Simulation summary

r2SCAN run on ZrO2, tetragonal, S.G. P42/nmc, cation sites 9.38% Y and 9.38% V, σ = 0, single SQS configuration, Zr26Y3V3O64 (remark: not checked against measurements) finished: average ion-clamped dielectric constant ε_∞ = 5.11
r2SCAN+rVV10 run on tetragonal HfO2 (P42/nmc) with cation sites 6.25% occupied by La and O sites 1.56% vacant for compensation and 1.56% vacant uncompensated, σ = 0, single SQS configuration, Hf30La2O62 (remark: not checked against measurements; the tetragonal cell is distorted, and is tetragonal only on average) finished: average ion-clamped dielectric constant ε_∞ = 4.87
LDA run on HfO2:La,Ta (6.25 and 6.25 cat%, respectively) in the monoclinic P21/c phase, σ = 0, single SQS configuration, Hf28La2Ta2O64 (remark: not checked against measurements) finished: average ion-clamped dielectric constant ε_∞ = 5.06
LDA run on lanthanum and yttrium co-doped monoclinic Hf0.5Zr0.5O2 (P21/c) on 3.12% and 3.12% of cation sites respectively, with 1.56% of O sites vacant for charge compensation, σ = 0, single SQS configuration, Hf15Zr15LaYO63 (remark: not checked against measurements) finished: average ion-clamped dielectric constant ε_∞ = 5.09